Computed values

optB88-vdW//rev-vdW-DF2 gives the reaction Si2Cl6* → 2 SiCl3* on Si-terminated C49-TiSi2(021) (axes a < c < b) (remark: the same calculation in rev-vdW-DF2 missed its lab check; only an estimate, as no saddle converged; further bonds break past the saddle) a transition-state energy relative to the adsorbed reactant of 0.82 eV and a TS energy vs. gas-phase reactant of 0.18 eV.
optB88-vdW//rev-vdW-DF2 predicts that the reaction Ti(N(CH3)2)2Cl2* → Ti(N(CH3)2)2Cl* + Cl* on N/Ti-terminated TiN(100) (remark: the same calculation in rev-vdW-DF2 missed its lab check) has a transition-state energy relative to the adsorbed reactant of 1.12 eV and a TS energy vs. gas-phase reactant of -2.51 eV.
optB88-vdW//rev-vdW-DF2 predicts that the reaction AlBr2Cl* → AlBrCl* + Br* on Al-terminated Al3Ta(110) (remark: the same calculation in rev-vdW-DF2 missed its lab check) has a transition-state energy relative to the adsorbed reactant of 0.42 eV and a TS energy vs. gas-phase reactant of -1.96 eV.
RPBE//rev-vdW-DF2 gives the reaction Al(C2H5)(EtCp)* → Al(C2H5)* + (EtCp)* on Al/Ir-terminated IrAl(110) a transition-state energy relative to the adsorbed reactant of 0.33 eV.
r²SCAN+rVV10//rev-vdW-DF2 predicts that splitting of Mo(CO)(NO)* into co-products Mo(NO)* and CO* on the (321) face of molybdenum (remark: the same calculation in rev-vdW-DF2 missed its lab check; a lower path, on which other bonds change too, may exist) has a transition-state energy relative to the adsorbed reactant of 0.85 eV.
RPBE//rev-vdW-DF2 predicts that the cleavage of adsorbed AlH(hfac) into surface-bound AlH and hexafluoroacetylacetonate fragments on Ir(111) (hfac: hexafluoroacetylacetonate) (remark: a bond is so stretched that an adsorbate may be little more than its pieces) has a transition-state energy relative to the adsorbed reactant of 1.76 eV.
rev-vdW-DF2 gives iodine transfer from adsorbed SiBrI to the Si-terminated HfSi(210) surface (b < c < a setting) to form adsorbed SiBr (remark: this method missed its lab check) a transition-state energy relative to the adsorbed reactant of 0.13 eV.
r²SCAN+rVV10//rev-vdW-DF2 gives the reaction Al(CH3)F* → Al(CH3)* + F* on Al/Ni-terminated NiAl(110) (remark: the same calculation in rev-vdW-DF2 missed its lab check; the top lies below the separated reactants or products) a transition-state energy relative to the adsorbed reactant of 0.83 eV.
rev-vdW-DF2 predicts that the elementary step SiBrCl3* + * → SiCl3* + Br* on NbSi2(10-12) with Si termination (remark: this method missed its lab check) has a transition-state energy relative to the adsorbed reactant of 0.34 eV and a TS energy vs. gas-phase reactant of -0.10 eV.
rev-vdW-DF2 gives the reaction SiH3SiH2SiH2* → SiH3SiH2* + SiH2* on Si-terminated ZrSi2(021) (axes c < a < b) (remark: this method missed its lab check) a transition-state energy relative to the adsorbed reactant of 0.55 eV.
RPBE//rev-vdW-DF2 gives the reaction Al(CH3CH(CH3)O)(CH3)2* → Al(CH3CH(CH3)O)(CH3)* + CH3* on Al-terminated γ-TiAl(110) (remark: the top lies below the separated reactants or products) a transition-state energy relative to the adsorbed reactant of -0.01 eV and a TS energy vs. gas-phase reactant of -0.75 eV.
RPBE//rev-vdW-DF2 gives *CHNH2 → *CHNH + *H on the Al/Rh-terminated RhAl(110) facet a transition-state energy relative to the adsorbed reactant of 0.89 eV.
RPBE//rev-vdW-DF2 gives the reaction SiN(C(CH3)(NCH(CH3)2))(CH(CH3)2)* → iPr-amd* + Si* on Si-terminated CoSi2(111) (iPr-amd: N,N'-diisopropylacetamidinate) (remark: a much lower path may exist) a transition-state energy relative to the adsorbed reactant of 2.06 eV.
RPBE//rev-vdW-DF2 gives the reaction Ni(Me-amd)2* → Ni(Me-amd)* + Me-amd* on Ni/Si-terminated NiSi(111) (Me-amd: N,N'-dimethylacetamidinate) a transition-state energy relative to the adsorbed reactant of 0.15 eV and a TS energy vs. gas-phase reactant of -2.20 eV.
rev-vdW-DF2 predicts that *CH2CHCH2O → *CH2CHCHO + *H over Rh(111) (remark: this method missed its lab check) has a transition-state energy relative to the adsorbed reactant of 0.22 eV.
optB88-vdW//rev-vdW-DF2 gives the reaction Ni(CH2CHCH2)(Cp)* → Ni(cyclo[CCHCHCHCH])(CH2CHCH2)* + H* on Ni-terminated δ-Ni2Si(100) (axes b < a < c) (remark: the same calculation in rev-vdW-DF2 missed its lab check; close to its periodic image, so may depend on the cell's size; the barrier may be too low, as DFT didn't follow the whole path) a transition-state energy relative to the adsorbed reactant of 1.50 eV and a TS energy vs. gas-phase reactant of -1.60 eV.
RPBE//rev-vdW-DF2 gives loss of a C atom from CH3C* to the Al/Sc-terminated Al3Sc(111) surface, leaving CH3* + C* a transition-state energy relative to the adsorbed reactant of 1.82 eV.
RPBE//rev-vdW-DF2 predicts that *CH2NHC → *CHNHC + *H over Ni(111) has a transition-state energy relative to the adsorbed reactant of 0.86 eV.
r²SCAN+rVV10//rev-vdW-DF2 gives SiH2N(CH3)2* → SiHN(CH3)2* + H* on the Si-terminated tetragonal MoSi2(112) surface (remark: the same calculation in rev-vdW-DF2 missed its lab check) a transition-state energy relative to the adsorbed reactant of 0.75 eV.
rev-vdW-DF2 gives the reaction Ta(NH3)* → Ta* + NH3* on N-terminated ε-TaN(10-11) (remark: this method missed its lab check) a transition-state energy relative to the adsorbed reactant of 1.08 eV.
r²SCAN+rVV10//rev-vdW-DF2 gives the reaction Ru(chd)(CO)3* → Ru(chd)(CO)2* + CO* on Ru(0001) precovered with 3.8 NH per nm² (1.59 nm² cell, chd: 1,3-cyclohexadiene) (remark: the same calculation in rev-vdW-DF2 missed its lab check on clean surfaces' barriers) a transition-state energy relative to the adsorbed reactant of 0.07 eV, a TS energy vs. gas-phase reactant of -3.72 eV and a change in transition-state energy from the clean surface, with both energies relative to the gas of 0.44 eV.
r²SCAN+rVV10//rev-vdW-DF2 gives the reaction cyclo[CH(CH3)CH2CH2CH2CH2]* → cyclo[C(CH3)CH2CH2CH2CH2]* + H* on Pt(111) (remark: the same calculation in rev-vdW-DF2 missed its lab check) a transition-state energy relative to the adsorbed reactant of 0.71 eV and a TS energy vs. gas-phase reactant of -0.26 eV.
RPBE//rev-vdW-DF2 predicts that the reaction Al(N(CH3)2)(Me-amd)* → Al(Me-amd)* + N(CH3)2* on Al-terminated RuAl(100) (Me-amd: N,N'-dimethylacetamidinate) has a transition-state energy relative to the adsorbed reactant of 0.81 eV.
optB88-vdW//rev-vdW-DF2 gives the reaction Al(iPr-amd)Cl2* → Al(iPr-amd)Cl* + Cl* on Al/Co-terminated CoAl(110) (iPr-amd: N,N'-diisopropylacetamidinate) (remark: the same calculation in rev-vdW-DF2 missed its lab check; the program warned about an electronic state) a transition-state energy relative to the adsorbed reactant of 0.14 eV.
optB88-vdW//rev-vdW-DF2 gives the elementary step H2O* + * → OH* + H* on θ-CuAl2(001) with Al termination (remark: the same calculation in rev-vdW-DF2 missed its lab check) a transition-state energy relative to the adsorbed reactant of 0.29 eV and a TS energy vs. gas-phase reactant of -0.30 eV.
optB88-vdW//rev-vdW-DF2 gives the dissociation of SiH2N(C(CH3)(NCH3))(CH3)* into SiHN(C(CH3)(NCH3))(CH3)* and H* on Co/Si-terminated CoSi(100) (remark: the same calculation in rev-vdW-DF2 missed its lab check; the top lies below the separated reactants or products) a transition-state energy relative to the adsorbed reactant of 0.43 eV.
r²SCAN+rVV10//rev-vdW-DF2 gives the fragmentation of adsorbed CCCCC into CCC and C2 adspecies on Si-terminated t-WSi2(112) (remark: the same calculation in rev-vdW-DF2 missed its lab check; the surface itself rearranges) a transition-state energy relative to the adsorbed reactant of 2.16 eV.
RPBE//rev-vdW-DF2 gives the reaction tmm* → CH2C(CH)CH2* + H* on Mo/N-terminated β-Mo2N(001) (tmm: trimethylenemethane) (remark: the program warned about an electronic state) a transition-state energy relative to the adsorbed reactant of 0.67 eV.
r²SCAN+rVV10//rev-vdW-DF2 gives the reaction CHNH2* → CNH2* + H* on Sc/Si-terminated ScSi(010) (axes c < a < b) (remark: the same calculation in rev-vdW-DF2 missed its lab check; the program warned about an electronic state) a transition-state energy relative to the adsorbed reactant of 1.00 eV.
optB88-vdW//rev-vdW-DF2 predicts that the decomposition SiClI* → SiCl* + I* over MnP-structured RhSi (011), Si termination, axes b < a < c (remark: the same calculation in rev-vdW-DF2 missed its lab check) has a transition-state energy relative to the adsorbed reactant of 0.36 eV.
RPBE//rev-vdW-DF2 predicts that the elementary step CH3NCCH2* + * → CH2CNCH2* + H* on NiSi2(111) with Si termination has a transition-state energy relative to the adsorbed reactant of 1.26 eV and a TS energy vs. gas-phase reactant of 0.16 eV.
r²SCAN+rVV10//rev-vdW-DF2 gives H elimination from adsorbed cyclo[CH2CH2CH2CH2CH] to adsorbed cyclo[CH2CH2CH2CHCH] plus adsorbed H on the Si-terminated TaSi2(10-12) surface (remark: the same calculation in rev-vdW-DF2 missed its lab check) a transition-state energy relative to the adsorbed reactant of 1.09 eV.